When interstitial hydrogen close to the interface of o-HfO2(100) with amorphous SiO2 (depth 6.1 Å in o-HfO2 (from interface 2), 1 O neighbours at q = +1, 2 Hf neighbours at q = -1) is calculated with DFT-HSE06 (remark: one site in one model; a metastable level; the H stays a proton, with its electrons on the stack's own atoms; its depth differs with its charge; this method missed its lab check), the ε(+1/0) − E_VBM (orthorhombic HfO2) is 5.59 eV, the (+1/0) defect level below EC of o-HfO2 is 0.44 eV, the (+1/0) charge transition level above the a-SiO2 VBM is 5.99 eV and the depth of the (+1/0) defect level below the conduction band edge of amorphous SiO2 is 1.49 eV.